Simulation summary

formula & space group & case & functional & remark & result & lab value \\
\hline
Ga$_{3}$Al$_{2}$N$_{4}$Sb & Cm, monoclinic & - & PET-OMat-S (machine-learned potential) & - & bulk modulus 123 GPa & - \\
CdI2-type SnSe$_{2}$ & - & - & HSE06 & - & strong-absorption onset (α = 10 μm⁻¹) 2.136 eV; reflectance at 589 nm 38.10 %; index of refraction at 589 nm 4.186; absorption index k at 589 nm 0.398; index of refraction at 193 nm 2.044; absorption index k at 193 nm 3.058 & refractive index 2.88 (at 589 nm, least principal value) \\
ZrSc$_{2}$Pt$_{3}$Cd$_{3}$ & Amm2, orthorhombic & - & PET-OMAD-S (machine-learned potential) & - & bulk modulus 119 GPa & - \\
Rh$_{7}$Ag & Fm$\bar{3}$m, cubic & - & LDA+SOC & - & Voigt-Reuss-Hill Poisson ratio ν$_{VRH}$ 0.293; longitudinal wave speed c$_{L}$ in a polycrystal 6.095 km s⁻¹; transverse acoustic velocity v$_{T}$ in polycrystalline form 3.296 km s⁻¹; elastic-constant Debye temperature T$_{D}$ 459.4 K & - \\
Be$_{2}$Zn$_{2}$STe$_{3}$ & R3m, rhombohedral & - & GAM & - & bulk modulus 46 GPa & - \\
Cs$_{3}$RbOCl$_{2}$ & Immm, orthorhombic & - & HSE06 & - & calculated E$_{g}$ 1.73 eV & - \\
MoPt$_{3}$Cu$_{2}$ & P4/mmm, tetragonal & -1% biaxial strain parallel to (001) & EAM (force field) & - & strain energy 1.079 meV per atom; average in-plane stress (tensile positive) -1.269 GPa & - \\
Mg$_{8}$SSe$_{7}$ & P3m1, trigonal & -4.5% biaxial strain parallel to (0001) & GW (G0W0 from PBEsol) & - & calculated direct gap E$_{g}$,dir 3.924 eV & - \\
In8Bi2AsP3 & Pm & - & SCAN+rVV10 & - & electronic DOS in a window of about ±0.4 eV centered on the Fermi energy 0.341 states/eV per atom & - \\
Cu$_2$MoTaTi$_2$ & P4mm & - & vdW-DF3-opt1 & - & electronic DOS in a window of about ±0.2 eV centered on the Fermi energy 0.753 states/eV per atom & - \\
NbCr$_{2}$Se$_{5}$S & Cm, monoclinic & +1% uniaxial strain parallel to [010] & HSE06 & - & calculated E$_{g}$ 0.00 eV & - \\
MnRh$_{2}$In$_{4}$ & P4/mmm, tetragonal & - & r2SCAN & - & net magnetization 0.00 μ_B/atom & - \\
Ti$_{2}$CrIr$_{2}$CuGa$_{2}$ & P$\bar{4}$m2, tetragonal & P$\bar{4}$m2 configuration, 100% heteroatomic pairs & r2SCAN & - & net magnetization 0.27 μ_B/atom & - \\
Ba2CaMoO6 & C2/m & - & EV93 & - & calculated direct gap E$_{g}$,dir 2.504 eV & - \\
rhombohedral Ag2 Br6 W1 & R-3 & (0001) biaxial strain, ε = +1.5% & rev-vdW-DF2 & - & reflectance at 589 nm 13.38 %; index of refraction at 589 nm 2.021; absorption index k at 589 nm 0.454; index of refraction at 193 nm 2.173; absorption index k at 193 nm 1.231 & - \\
InHCl$_{2}$ & P2$_{1}$/m, monoclinic & - & HSE06+BSE & - & n at 589 nm including e–h interaction 2.354 & - \\
Ru$_{4}$LiGaGe$_{2}$ & P4/mmm, tetragonal & - & SCAN & - & electronic DOS in a window of about ±0.2 eV centered on the Fermi energy 0.825 states/eV per atom & - \\
SnV$_{2}$S$_{5}$Te & P3m1, trigonal & +1.5% biaxial strain parallel to (0001) & r2SCAN & - & electronic DOS in a window of about ±0.2 eV centered on the Fermi energy 0.183 states/eV per atom; spin polarisation in the vicinity of the Fermi level 72.69 %; maximum atom-resolved spin moment 1.316 Bohr magnetons & - \\
W$_{2}$Ir$_{3}$Co$_{3}$ & P$\bar{6}$m2, hexagonal & - & PET-OMat-S (machine-learned potential) & - & bulk modulus 298 GPa & - \\
GaTaO4 & P1 & - & PBEsol & doubtful & harmonic mean of the directional hole effective masses 3.235 m_e & - \\
Nb$_{3}$Mo$_{13}$ & Amm2, orthorhombic & at 20 GPa & r2SCAN & - & cell volume per atom 15.0 Å3/atom & - \\
orthorhombic SrSnO3 & Pnma & +3.6% shear strain between [001] and [010] & GW (G0W0 from r2SCAN) & - & calculated E$_{g}$ 3.93 eV & unstrained SrSnO3 (Pnma): band gap 4.0 eV (approximate value) \\
Tl2BiO5 & C2/c & - & MACE-MPA-0 (machine-learned potential) & - & cell volume per atom 15.7 Å3/atom & - \\
C$_{2}$H$_{6}$Hg$_{2}$O$_{6}$S$_{2}$ & C2/c, monoclinic & at 1.5 GPa & r2SCAN+D4 & - & effective mass of electrons 0.65 m_e & - \\